Q: What does HSE06 hybrid DFT give for Hf2Zr7TiZn10 [I4mm, tetragonal]?
A: The density of states within about 0.4 eV of the Fermi level is 0.320 states/eV per atom.

Task: estimate the HSE06 hybrid DFT result for substitutional niobium on the tantalum site in TaCuGa2 [P4/mmm, tetragonal] (1/8 substitution).
Answer: density of states within about 0.4 eV of the Fermi level 0.169 states/eV per atom

Task: estimate the HSE06 hybrid DFT result for a SrAu2Ag2(1 0 0) slab [I4/mmm, tetragonal] (slab thickness = 8.3 Å).
Answer: theoretical band gap 0.00 eV

Q: What does PET-OMat-S (machine-learned potential) give for NbRhCuIn [F-43m, cubic]?
A: The lowest optical phonon at the zone centre (negative if imaginary) is 110.0 cm⁻¹.